Computed values

Mn3WO6 (R3), neutral Mn vacancy (site 2 of 3), 40-atom cell / evGW@r2SCAN / calculated widest gap near the Fermi level 4.144 eV / calculated gap between filled and empty levels 4.144 eV
LaIr2GeSi (No. 107), neutral point defect Va_Ge, 25-atom simulation cell / HSE06 / density of states within about 0.4 eV of the Fermi level 0.333 states/eV per atom
Ti3NiGe2Si2 (No. 6), point defect Mo_Ti (6-fold site), substituted fraction x = 1/12 / r2SCAN-L / density of states within about 0.4 eV of the Fermi level 0.558 states/eV per atom
H2MnAsO5 (No. 15), neutral point defect Va_As, 36-atom supercell, elemental reference states / LDA (remark: not the ground state; doubtful: it includes the strain energy of another functional's geometry) / defect formation energy 7.69 eV